ScNbSn4 (I422) by revTPSS -> mean density of states in a window of roughly ±0.2 eV centred on EF 0.703 states/eV per atom
CuZn2GaS4 (#121), uniaxial ε_[001] = +1.5%, ε⊥ = 0 by PBEsol -> mean NN distance 2.301 angstrom, minimum distance from Ga to its nearest neighbors 2.300 angstrom, longest Ga–neighbour distance in the first coordination sphere 2.300 angstrom
InScO3 (#8), using the InGaO3 cell parameters by mBJ -> average electron effective mass 0.51 m_0
BaCaSn2O6 (#123) by PBEsol -> calculated density 6.300 g cm⁻³, mean NN distance 2.189 angstrom, a-axis lattice constant 4.070 angstrom, length of lattice vector c 8.129 angstrom, mean bond length between the Ba site and its 12 nearest neighbours 2.920 angstrom
BiSbSeTe2, sheet, +1% biaxial strain in its plane by rVV10 (remark: doubtful) -> ionization potential 5.51 eV
Mo2Fe (#69), uniaxial ε_[001] = +3%, ε⊥ = 0 by PBE -> mean density of states in a window of roughly ±0.2 eV centred on EF 0.705 states/eV per atom, avg. Fermi velocity vF 5.171 10⁵ m/s, spin polarisation of the electronic states near the Fermi level 10.01 %, largest local spin magnetic moment μ_spin 2.322 μ_B, E_strained − E_unstrained 11.83 meV per atom, uniaxial tensile stress (negative in compression) 9.025 GPa
Na2Zn3Te4 (#215), +0.5% biaxial strain parallel to (111) by LDA -> average electron effective mass 0.09 m_0
YAlN2 (#156) by revPBE (remark: doubtful: it includes the strain energy of another functional's geometry) -> ΔEf -1.11 eV atom⁻¹
Mg5CdO6 (#8), using the Mg5ZnO6 cell parameters by LDA -> calculated electronic band gap 2.28 eV
MoZrSe4, sheet by PBE -> calculated electronic band gap 0.00 eV
BAlPSb (#156) by PBE -> calculated minimum direct band gap 1.093 eV
In4P2AsSb (Amm2) by PET-OMat-S (machine-learned potential) -> arithmetic mean of the Voigt and Reuss shear moduli 25.56 GPa, Hill Young's modulus EH 65.04 GPa, Poisson's ratio νH in the Hill approximation 0.273, Vickers hardness predicted by an empirical model 3.859 GPa, polycrystalline P-wave velocity 4.034 km s⁻¹, S-wave velocity of the polycrystalline material 2.255 km s⁻¹